Simulation summary

According to r2SCAN+rVV10, Ca3SbI3 (I4132, #214) has an energy of formation of -1.67 eV per atom.
According to r2SCAN+rVV10, a Ru(0001) coating on La2O3(0001) (A-type sesquioxide structure) (remark: this method failed a lab check: a work of adhesion's change between two substrates) has a work of separation of 1.36 J/m², a work of adhesion (at most twice the metal's surface energy) of 1.36 J/m² and a contact angle of 126 degrees.
At the r2SCAN+rVV10 level, P-3m1 Ag2BaS2(0001) on P-3m1 AgScSe2(10-10) shows a shortest distance across of 2.58 Å.
At the r2SCAN+rVV10 level, Fm-3m Au(100) on P63/mmc LaSeF(10-10) shows a shortest distance across of 2.58 Å and an interface dipole of 0.649 eV.
According to r2SCAN+rVV10 with HSE06 band edges, rhombohedral MgTiO3(10-14) with a tetragonal CuBSe2(110) overlayer has a valence offset (film less substrate) of 3.33 eV and a conduction offset (film less substrate) of 0.411 eV.
At the r2SCAN+rVV10 level, cubic TiN(100) on cubic BaS(100) (remark: this method failed a lab check: work of separation) shows a work of separation of 0.582 J/m².
According to r2SCAN+rVV10 with HSE06 band edges, tetragonal CuInSe2(110) with a monoclinic Y2Si2O7(010) overlayer has a valence offset (film less substrate) of -2.46 eV and a conduction offset (film less substrate) of 3.42 eV.
According to r²SCAN, the (110) surface plane of NaPd4Zn8 (I4/mmm, #139) has a surface energy of 1.13 J/m².
According to r2SCAN+rVV10, Pm-3m AuZn(110) on Pnnm InS(100), fit 2 (remark: this method failed a lab check: work of separation) has a work of separation of 0.882 J/m².
According to r2SCAN+rVV10, trigonal CaZn2P2(0001) on rhombohedral Al2O3(0001) has a work of separation of 1.13 J/m², a shortest distance across of 2.03 Å and an interface dipole of 0.316 eV.
At the r2SCAN with hybrid band edges level, the amorphous Si0.3Zr0.7O2–GaN interface (remark: a learned potential made the glass) shows a hole barrier of 1.11 eV.
According to r²SCAN, the amorphous P0.8Ga0.2O2.3–GaN interface (remark: a learned potential made the glass) has an insulator density of 2.34 g/cm³ and an insulator's optical permittivity of 2.12.
According to r2SCAN+rVV10 with HSE06 band edges, cubic MgAl2O4(110) with a rhombohedral NaInS2(10-14) overlayer has a valence offset (film less substrate) of 2.13 eV and a conduction offset (film less substrate) of -2.33 eV.
At the r2SCAN with hybrid band edges level, the amorphous Zn0.6Sn0.4O1.4–GaN interface (remark: a learned potential made the glass; this method failed a lab check: barrier for electrons) shows an electron barrier of -0.985 eV.
According to r2SCAN+rVV10 with HSE06 band edges, a TiN(100) contact to monolayer HfS2 (remark: this method failed a lab check: a barrier's change between two contacts, against spectra) has an electron barrier of 0.234 eV and a hole barrier of 1.82 eV.
According to r2SCAN+rVV10, rhombohedral BaTiF6(11-20) on rhombohedral GeSb2Te4(0001) has a work of separation of 0.193 J/m², a shortest distance across of 3.07 Å and an interface dipole of 0.0988 eV.
According to r2SCAN+rVV10, Fm-3m TiN(100) on Amm2 KNbO3(010) (remark: this method failed a lab check: work of separation) has a work of separation of 1.08 J/m².
According to r2SCAN+rVV10, rhombohedral LaAlO3(0001) on rhombohedral La4Ti3O12(0001) has a work of separation of 1.53 J/m², a shortest distance across of 2.30 Å and an interface dipole of 0.314 eV.
At the r2SCAN+rVV10 with HSE06 band edges level, orthorhombic CsO(011) with an orthorhombic AlInN2(100) [wurtzite (11-20)] overlayer shows a valence offset (film less substrate) of -1.36 eV and a conduction offset (film less substrate) of -2.07 eV.
According to r2SCAN+rVV10 with HSE06 band edges, cubic K2SiF6(110) with a tetragonal Zn3P2(100) overlayer has a valence offset (film less substrate) of 6.33 eV and a conduction offset (film less substrate) of -2.70 eV.
At the r2SCAN+rVV10 with HSE06 band edges level, a bilayer with WSeS on top of ZrS2 shows an electron barrier from the lower sheet into the upper of 0.989 eV.
According to r2SCAN+rVV10, F-43m LiAlGe(110) on Fd-3m Ge(110) has a work of separation of 2.17 J/m², a shortest distance across of 2.50 Å and an interface dipole of -0.851 eV.
At the r2SCAN+rVV10 with HSE06 band edges level, I-42d MgGeP2(110) on P-3m1 ZrS2(0001) shows a valence offset (film less substrate) of 0.935 eV and a conduction offset (film less substrate) of 1.35 eV.
According to r2SCAN+rVV10, orthorhombic BaPd(010) on cubic Au(100), coincidence cell 2 has a work of separation of 1.76 J/m², a shortest distance across of 2.79 Å and a contact potential of -2.98 eV.
According to r2SCAN+rVV10 with HSE06 band edges, a HfTe2 contact to monolayer InSe (remark: this method failed a lab check: a barrier's change between two contacts, against spectra) has an electron barrier of 0.817 eV and a hole barrier of 1.60 eV.
According to HSE06 with r2SCAN's spin-orbit shift, InOCl on HfNCl has a theoretical lower sheet's gap of 3.37 eV and a theoretical upper sheet's gap of 4.25 eV.
At the r2SCAN+rVV10 with HSE06 band edges level, a bilayer with PtTeSe on top of antimonene (remark: this method failed a lab check: barrier for holes) shows a hole barrier from the lower sheet into the upper of 0.446 eV.
According to r2SCAN+rVV10, Ti8ON3 (C2/m, #12) (partner: Cu(111), face: (2 0 -1)) has a work of adhesion to Cu(111) by r2SCAN+rVV10 of 4.41 J/m², a wetting ratio with Cu(111) by r2SCAN+rVV10 of 1.18 and an energy of the interface with Cu(111) by r2SCAN+rVV10 of 0.40 J/m².
At the r2SCAN+rVV10 level, cubic RbGeI3(100) on monoclinic Ga2O3(100) shows a work of separation of 0.227 J/m², a shortest distance across of 2.89 Å and an interface dipole of 0.00953 eV.
At the r2SCAN+rVV10 with HSE06 band edges level, P-3m1 Co2AlSi2(01-11) on R-3 CaPtF6(01-12) (remark: this method failed a lab check: a barrier's change between two metals on one substrate) shows an electron barrier of 1.41 eV and a hole barrier of 3.24 eV.
According to r2SCAN+rVV10, orthorhombic NiSb2(101) on monoclinic As2Se3(010) has a shortest distance across of 2.76 Å and an interface dipole of 0.0680 eV.
At the r²SCAN level, the (001) surface plane of WFeB (Pnma, #62) shows a surface energy of 3.25 J/m².